Formula  Space group  System  Functional  Remark  E_form [eV]
YLaH6O6  P-6, hexagonal  neutral O_i, 28-atom cell, from the pure elements  rVV10  doubtful: it includes the strain energy of another functional's geometry  0.42
In2SeS  P-3m1  neutral Se vacancy, 32-atom cell, from the pure elements  PET-MAD-S 1.6 (machine-learned potential)  doubtful: it includes the strain energy of another functional's geometry  2.59
InSc2N3  P-3m1, trigonal  neutral V_N (site 2 of 4), 36-atom cell, from the pure elements  DFT (r2SCAN)  doubtful: it includes the strain energy of another functional's geometry  2.06
ordered GaAs0.75Sb0.25  R3m, rhombohedral  neutral V_As (site 1 of 3), 32-atom cell, from the pure elements  MACE-MPA-0 (machine-learned potential)  -  1.92
W2Zr  Fd-3m, cubic  neutral W_Zr, 24-atom cell, W-rich  rev-vdW-DF2  -  1.32
TiGeSi2O8  Immm, orthorhombic  neutral Ti_Si, 36-atom cell, from the pure elements  MACE-MPA-0 (machine-learned potential)  -  -0.83
ZrHf2S4Se2  C2/m, monoclinic  neutral S_Se, 27-atom cell, from the pure elements  PET-OMat-S+D3(BJ) (machine-learned potential)  -  -0.54
GaScY2N4  R3m, rhombohedral  neutral V_Y (site 2 of 2), 32-atom cell, from the pure elements  r2SCAN+D3(BJ)  doubtful: it includes the strain energy of another functional's geometry  9.11
MnCdTe2  Cm, monoclinic  neutral Te_i, 32-atom cell, from the pure elements  DFT (LDA)  doubtful: it includes the strain energy of another functional's geometry  0.67
Ti2HfCN2  P3m1  neutral B interstitial, 24-atom cell, from the pure elements  DFT (r2SCAN)  -  3.72
NaLiS2  P3m1  neutral Li vacancy (site 3 of 4), 48-atom cell, from the pure elements  MACE-MPA-0 (machine-learned potential)  -  1.92
ordered SnS1.5Se0.5  P3m1, trigonal  neutral V_S (site 1 of 3), 24-atom cell, from the pure elements  DFT (r2SCAN)  doubtful: it includes the strain energy of another functional's geometry  1.87
ordered Hf0.2Ti0.8N  I4/m, tetragonal  neutral V_N (next to 1 Hf and 5 Ti), 30-atom cell, from the pure elements  MACE-MPA-0 (machine-learned potential)  -  2.71
ordered Sc0.5Al0.5N  R3m, rhombohedral  neutral Al_i, 28-atom cell, from the pure elements  SCAN  doubtful: it includes the strain energy of another functional's geometry  3.27
spinel Cr2CoO4  Fd-3m, cubic  neutral V_Cr, 28-atom cell, from the pure elements  DFT (PBEsol)  -  2.61
ordered In0.4Al0.6P  Cm, monoclinic  neutral V_P (site 1 of 3), 30-atom cell, from the pure elements  PET-OMat-S (machine-learned potential)  -  3.33
TiCuAl4  Cmmm  neutral Ti-on-Al antisite (site 5 of 5), 24-atom cell, from the pure elements  DFT (PBE)  -  0.63
Nb5C2N3  P-6m2, hexagonal  neutral N_C, 40-atom cell, from the pure elements  DFT (r2SCAN)  doubtful: it includes the strain energy of another functional's geometry  -2.30
In3As2Sb  P3m1, trigonal  neutral In_Sb, 24-atom cell, from the pure elements  PBE+D3  doubtful: it includes the strain energy of another functional's geometry  0.92
MoNbS2Se2  P3m1, trigonal  neutral S_Nb, under -0.8% of biaxial strain in the (0001) plane, 24-atom cell, from the pure elements  DFT (PBE)  doubtful: it includes the strain energy of another functional's geometry  4.77
Al3Ga3P2As4  P3m1, trigonal  neutral V_Ga (site 2 of 3), 36-atom cell, from the pure elements  SCAN  doubtful: it includes the strain energy of another functional's geometry  3.62
AuKF4  I4/mcm, tetragonal  neutral F_i, 24-atom cell, from the pure elements  PBE+D3(BJ)  doubtful: it includes the strain energy of another functional's geometry  0.26
ordered Mg0.2Zn0.8O  Cm, monoclinic  neutral V_O (site 2 of 5), 30-atom cell, from the pure elements  DFT (PBE)  -  4.65
GaInCu2Te4  I-4, tetragonal  neutral In_i, 32-atom cell, from the pure elements  DFT (r2SCAN)  -  2.24